AuCu5Sn3Bi3 (space group P3m1), Ag substituting for Cu (site 1 of 5), 1 in 15 by r²SCAN+rVV10 => density of states within about 0.4 eV of the Fermi level 0.382 states/eV per atom
Hf2Si (space group I4/mcm), Pt substituting for Hf, 1 in 16 by r2SCAN meta-GGA => substitution energy 0.83 eV
GeNi$_4$Pd$_4$Sn$_3$ (space group Cm) by DFT (PBEsol) => formation energy -0.38 eV per atom
calcium fluoride (CaF$_2$) (space group Fm$\bar{3}$m), Co substituting for Ca ($\mathrm{Co_{Ca}}$), 1 in 8 by r2SCAN meta-GGA => net spin moment of the cell 3 μB, largest spin moment on one atom 2.790 μB
Pt$_4$TaZn$_3$ (space group P4/mmm), Ga substituting for Zn ($\mathrm{Ga_{Zn}}$) (site 2 of 2), 8.33% Ga by vdW-DF-cx => density of states within about 0.4 eV of the Fermi level 0.337 states/eV per atom
FeGa4 (space group Im-3m), neutral Fe vacancy, 25-atom cell, Fe-rich by r2SCAN meta-GGA => formation energy 1.71 eV
AuGa$_4$La$_2$Rh$_3$ (space group P$\bar{4}$m2), neutral antisite Au on the La sublattice ($\mathrm{Au_{La}}$), 30-atom cell by r2SCAN meta-GGA => mean outward shift of the defect site's first shell of neighbours -0.021 Å, largest shift of a host atom 0.158 Å
CoLa$_3$Sn (space group Pm$\bar{3}$m), Cu substituting for Co ($\mathrm{Cu_{Co}}$), 1 in 8 by DFT (PBEsol) => density of states within about 0.4 eV of the Fermi level 0.764 states/eV per atom